{"formula": "Ga6Te4SeS", "sg": "Cm", "xc": "MACE-MPA-0+D3(BJ) (machine-learned potential)", "remark": "without LO-TO splitting", "highest zone-center phonon frequency [cm⁻¹]": 268}
{"formula": "HfSn2GeO8", "sg": "Immm", "xc": "SevenNet-0 (machine-learned potential)", "remark": "without LO-TO splitting", "highest zone-center phonon frequency [cm⁻¹]": 767}
{"formula": "RuCo2Ni", "sg": "R3m", "xc": "PET-OMat-S (machine-learned potential)", "remark": "without LO-TO splitting", "highest zone-center phonon frequency [cm⁻¹]": 260}
{"formula": "Ti3Co2", "sg": "P4/mmm", "xc": "PET-OMat-S (machine-learned potential)", "remark": "without LO-TO splitting", "highest zone-center phonon frequency [cm⁻¹]": 309}
{"formula": "V2MoSe6", "sg": "C2/m", "xc": "rVV10", "remark": "without LO-TO splitting", "highest zone-center phonon frequency [cm⁻¹]": 339}
{"formula": "Rb2MgCl2Br2", "sg": "I4/mmm", "xc": "GGA-PBEsol", "remark": "without LO-TO splitting", "highest zone-center phonon frequency [cm⁻¹]": 267}
{"formula": "CaAl2Te4", "sg": "P4/nbm", "xc": "GAM", "remark": "without LO-TO splitting", "highest zone-center phonon frequency [cm⁻¹]": 327}
{"formula": "Sc3Ga4Ge2", "sg": "P-62m", "xc": "PET-MAD-S 1.6 (machine-learned potential)", "remark": "without LO-TO splitting", "highest zone-center phonon frequency [cm⁻¹]": 249}
{"formula": "CsMgTlTe2", "sg": "C2/m", "xc": "PET-MAD-S 1.6+D3(BJ) (machine-learned potential)", "remark": "without LO-TO splitting", "highest zone-center phonon frequency [cm⁻¹]": 265}
{"formula": "Sc6IrAg5", "sg": "Cmmm", "xc": "PET-OMAD-S (machine-learned potential)", "remark": "without LO-TO splitting", "highest zone-center phonon frequency [cm⁻¹]": 247}
{"formula": "Pt2GeSi2", "sg": "P21/m", "xc": "PET-MAD-S 1.6 (machine-learned potential)", "remark": "without LO-TO splitting", "highest zone-center phonon frequency [cm⁻¹]": 432}
{"formula": "PdGaAl", "sg": "I4mm", "xc": "SevenNet-l3i5 (machine-learned potential)", "remark": "without LO-TO splitting", "highest zone-center phonon frequency [cm⁻¹]": 296}
{"formula": "RuPd2NiGe2", "sg": "P42/nmc", "xc": "PET-OMat-S (machine-learned potential)", "remark": "without LO-TO splitting", "highest zone-center phonon frequency [cm⁻¹]": 285}
{"formula": "L12 Co3Pd", "xc": "GGA-PBEsol", "remark": "without LO-TO splitting", "highest zone-center phonon frequency [cm⁻¹]": 241}
{"formula": "Ba8ZnGa2", "sg": "C2/m", "xc": "GGA-PBEsol", "remark": "without LO-TO splitting", "highest zone-center phonon frequency [cm⁻¹]": 111}
{"formula": "Ca3Pd2", "sg": "P4/mbm", "xc": "MACE-MPA-0 (machine-learned potential)", "remark": "without LO-TO splitting", "highest zone-center phonon frequency [cm⁻¹]": 198}
{"formula": "IrCo3Ni", "sg": "R3m", "xc": "MACE-MPA-0 (machine-learned potential)", "remark": "without LO-TO splitting", "highest zone-center phonon frequency [cm⁻¹]": 228}
{"formula": "Cd3Zn2SeTe4", "sg": "I-4m2", "xc": "GGA-PBEsol", "remark": "without LO-TO splitting", "highest zone-center phonon frequency [cm⁻¹]": 191}
{"formula": "LiMgInO3", "sg": "Imm2", "xc": "GGA-PBEsol", "remark": "without LO-TO splitting", "highest zone-center phonon frequency [cm⁻¹]": 572}
{"formula": "Ag2Cu5", "sg": "I4/mmm", "xc": "MACE-MPA-0 (machine-learned potential)", "remark": "without LO-TO splitting", "highest zone-center phonon frequency [cm⁻¹]": 221}
{"formula": "Pt3Zn2", "sg": "R-3m", "xc": "SevenNet-l3i5 (machine-learned potential)", "remark": "without LO-TO splitting", "highest zone-center phonon frequency [cm⁻¹]": 238}
{"formula": "Sn3Ge4", "sg": "C2/m", "xc": "PET-MAD-S 1.6 (machine-learned potential)", "remark": "without LO-TO splitting", "highest zone-center phonon frequency [cm⁻¹]": 259}
{"formula": "Ca3AgGa3Sn2", "sg": "P-62m", "xc": "GGA-PBEsol", "remark": "without LO-TO splitting", "highest zone-center phonon frequency [cm⁻¹]": 220}
{"formula": "Pd7SnGe2", "sg": "I4/mmm", "xc": "PET-MAD-S 1.6 (machine-learned potential)", "remark": "without LO-TO splitting", "highest zone-center phonon frequency [cm⁻¹]": 238}
{"formula": "TaW2Mo", "sg": "Fm-3m", "xc": "EAM (force field)", "remark": "without LO-TO splitting", "highest zone-center phonon frequency [cm⁻¹]": 206}
{"formula": "SrMgZn2F8", "sg": "Cmmm", "xc": "PET-MAD-S 1.6 (machine-learned potential)", "remark": "without LO-TO splitting", "highest zone-center phonon frequency [cm⁻¹]": 511}
{"formula": "MnPt2Ni9", "sg": "P-3m1", "xc": "MACE-MPA-0 (machine-learned potential)", "remark": "without LO-TO splitting", "highest zone-center phonon frequency [cm⁻¹]": 263}
{"formula": "WMo8", "sg": "I4/mmm", "xc": "GGA-PBEsol", "remark": "without LO-TO splitting", "highest zone-center phonon frequency [cm⁻¹]": 260}
{"formula": "ordered Sn0.5Ge0.5S0.5Se1.5", "sg": "P21/m", "xc": "MACE-MPA-0+D3(BJ) (machine-learned potential)", "remark": "without LO-TO splitting", "highest zone-center phonon frequency [cm⁻¹]": 298}
{"formula": "CsCrVCl6", "sg": "P312", "xc": "GGA-PBEsol", "remark": "without LO-TO splitting", "highest zone-center phonon frequency [cm⁻¹]": 305}
{"formula": "CrRu2", "sg": "P63/mmc", "xc": "PET-OMat-S (machine-learned potential)", "remark": "without LO-TO splitting", "highest zone-center phonon frequency [cm⁻¹]": 277}
{"formula": "BaPt4Si4", "sg": "I4/m", "xc": "MACE-MPA-0 (machine-learned potential)", "remark": "without LO-TO splitting", "highest zone-center phonon frequency [cm⁻¹]": 370}